* amorphous indium-zinc oxide (2:1 In:Zn), O atom (bonded to 2 In and 2 Zn; 3.89 Å from the defect) at an O vacancy (charge +2; the missing O was bonded to 4 In; nearest metals In at 2.4 Å, In at 2.4 Å, In at 2.7 Å, In at 2.9 Å and Zn at 3.6 Å): DFT-r2SCAN (remark: such values missed their lab check; a learned potential made the glass) quadrupole coupling C_Q of ¹⁷O -2.33 MHz, field-gradient asymmetry η 0.44
* amorphous indium-gallium oxide (1:5 In:Ga), O atom (bonded to 3 Ga; 2.95 Å from the defect) at an O vacancy with two H 4.2 and 7.2 Å away (charge +2; as one H on metal and a hydroxyl; the missing O was bonded to 3 Ga; the metals nearest to the vacant site are Ga at 1.9 Å, Ga at 2.2 Å, Ga at 2.3 Å, Ga at 3.0 Å and Ga at 3.0 Å): DFT-r2SCAN (remark: such values missed their lab check; a learned potential made the glass) quadrupole coupling C_Q of ¹⁷O 7.13 MHz, field-gradient asymmetry η 0.25
* amorphous In-Ga-Zn oxide (In:Ga:Zn = 2:1:3), O atom (bonded to 3 In and 1 Ga; to 3 In without the defect; 2.71 Å from the defect) at interstitial H (charge +1; as a hydroxyl; nearest metals Zn at 2.3 Å, Ga at 2.5 Å, Ga at 2.6 Å, In at 2.6 Å and In at 2.9 Å): HSE06 on r2SCAN geometries (remark: such values missed their lab check; a learned potential made the glass) quadrupole coupling C_Q of ¹⁷O 1.76 MHz
* amorphous InGaZnO_x (In/Ga/Zn molar ratio 3/1/1), O atom (bonded to 1 In, 1 Ga and 1 Zn; 2.71 Å from the defect) at interstitial H (charge -1; as H on metal; nearest metals In at 1.7 Å, Ga at 2.4 Å, Ga at 2.9 Å, In at 2.9 Å and In at 3.2 Å): HSE06 on r2SCAN geometries (remark: such values missed their lab check; a learned potential made the glass; usually not the lowest form at this charge) quadrupole coupling C_Q of ¹⁷O 6.45 MHz
* amorphous indium-gallium oxide (2:1 In:Ga), O atom (bonded to 4 In; 2.52 Å from the defect) at interstitial H (charge -1; as H on metal; nearest metals Ga at 1.6 Å, In at 2.1 Å, In at 2.6 Å, In at 3.2 Å and In at 3.5 Å): HSE06 on r2SCAN geometries (remark: such values missed their lab check; a learned potential made the glass; usually not the lowest form at this charge) quadrupole coupling C_Q of ¹⁷O -2.42 MHz
* amorphous gallium-zinc oxide (1:1 Ga:Zn), O atom (bonded to 1 Ga and 3 Zn at 1.93 to 2.00 Å), defect-free, quenched sample 5: r2SCAN with semicore states (remark: such values missed their lab check; a learned potential made the glass) quadrupole coupling C_Q of ¹⁷O 3.29 MHz
* amorphous InGaZnO_x (In/Ga/Zn molar ratio 1/4/1), O atom (bonded to 3 Ga at 1.84 to 1.98 Å), defect-free, quenched sample 6: r2SCAN with semicore states (remark: such values missed their lab check; a learned potential made the glass; the sign means little, as η is near 1) quadrupole coupling C_Q of ¹⁷O -3.83 MHz
* amorphous indium-gallium oxide (1:2 In:Ga), O atom (bonded to 2 In and 2 Ga; to 2 In and 1 Ga without the defect; 2.59 Å from the defect) at an O vacancy with one H 3.6 Å away (charge -1; as H on metal; the missing O was bonded to 1 In and 2 Ga; the metals nearest to the vacant site are In at 1.5 Å, Ga at 1.7 Å, In at 2.5 Å, Ga at 3.0 Å and Ga at 3.3 Å): HSE06 on r2SCAN geometries (remark: such values missed their lab check; a learned potential made the glass; metals trap two of the electrons, and in HSE06 such forms are almost never as stable as charge +1; the sign means little, as η is near 1) quadrupole coupling C_Q of ¹⁷O 1.51 MHz
* amorphous InGaZnO_x (In/Ga/Zn molar ratio 5/1/6), O atom (bonded to 1 In and 2 Zn at 1.90 to 2.09 Å), defect-free, quenched sample 6: LAK on r2SCAN geometries (remark: such values missed their lab check; a learned potential made the glass) quadrupole coupling C_Q of ¹⁷O -2.96 MHz
* amorphous InGaZnO_x (In/Ga/Zn molar ratio 3/2/1), O atom (bonded to 2 In and 1 Ga; 3.20 Å from the defect) at an O vacancy holding one H (charge -1; as H on metal; the missing O was bonded to 2 In and 1 Ga; nearest metals In at 1.9 Å, In at 2.1 Å, Ga at 2.4 Å, Ga at 3.3 Å and Ga at 3.4 Å): HSE06 on r2SCAN geometries (remark: such values missed their lab check; a learned potential made the glass; it may ionize in a larger cell; metals trap two of the electrons, and in HSE06 such forms are almost never as stable as charge +1) quadrupole coupling C_Q of ¹⁷O 5.46 MHz
* amorphous In-Ga-Zn oxide (In:Ga:Zn = 1:1:2), O atom (bonded to 2 Ga and 1 Zn; 2.80 Å from the defect) at an O vacancy holding two H (charge +2; as one H on metal and a hydroxyl; the missing O was bonded to 1 Ga and 2 Zn; nearest metals Ga at 1.9 Å, Zn at 2.0 Å, Zn at 2.5 Å, Ga at 3.3 Å and Zn at 3.4 Å): HSE06 on r2SCAN geometries (remark: such values missed their lab check; a learned potential made the glass) quadrupole coupling C_Q of ¹⁷O 5.42 MHz
* amorphous In-Ga-Zn oxide (In:Ga:Zn = 1:2:1), O atom (bonded to 3 Ga; 2.82 Å from the defect) at an O vacancy (charge 0; the missing O was bonded to 1 In and 3 Ga; nearest metals Ga at 1.4 Å, In at 2.0 Å, Ga at 2.3 Å, Ga at 2.6 Å and Ga at 3.5 Å): DFT-r2SCAN (remark: such values missed their lab check; a learned potential made the glass) quadrupole coupling C_Q of ¹⁷O 6.60 MHz, field-gradient asymmetry η 0.24